Simulation summary

Formula	Space group	System	Method	Remark	Result
decomposition of adsorbed SiOC(CH3)(CHC(CH3)(O)) to adsorbed acetylacetonate and adsorbed atomic silicon on the (111) surface of nickel	-	acac: acetylacetonate	harmonic transition-state theory on rev-vdW-DF2	this method missed its lab check on barriers	200 °C forward rate constant, log10(k/s⁻¹) 5.9; 300 °C forward rate constant, log10(k/s⁻¹) 7.1; 400 °C forward rate constant, log10(k/s⁻¹) 8.1; log10(k_rev/s⁻¹) at 300 °C, per site at unit coverages 10.0
S-substitutional Bi in freestanding ML 1T-HfS2	-	-	HSE06 hybrid DFT	such sites, shapes and spins missed their lab check	μ_spin, net, at charge +2 1 μB; d_min(Bi–S) in charge state +2 2.68 Å; net atomic charge of Bi from Bader analysis, charge state +2 0.25 e; μ_spin, net, at charge +1 2 μB; d_min(Bi–Hf) in charge state +1 3.24 Å; net atomic charge of Bi from Bader analysis, charge state +1 -0.18 e
clean W(110)	-	reaction Ru(EtCp)(dmpd) → C14H19Ru* + H* (by C-H scission; Ru(EtCp)(dmpd) = (2,4-dimethylpentadienyl)(ethylcyclopentadienyl)ruthenium), cell footprint 1.13 nm², gas pressure set to 10 Pa	transition-state theory on r2SCAN+rVV10	this method missed its lab check on sticking probabilities; crowded by its periodic images; from a constrained structure, not a true saddle; the adsorbed molecule has a nearly broken bond; with estimated vibrations	base-10 logarithm of the Arrhenius A factor for reaction from the adsorbed precursor state in s⁻¹ at 250 °C 14.5; decadic logarithm of the rate coefficient in s⁻¹ for reaction out of the adsorbed state at 250 °C -6.3
MgO	Fm-3m, #225	substitutional arsenic on the magnesium site, 1E20 defects/cc, defect charge +3, free-carrier scattering off	HSE06 (partly with r2SCAN force constants) + T-matrix and Boltzmann transport	the same calculation in r2SCAN missed its lab check on dopants that give free carriers	lattice thermal conductivity at room temperature with defect scattering from the mass difference only 46.2 W m-1 K-1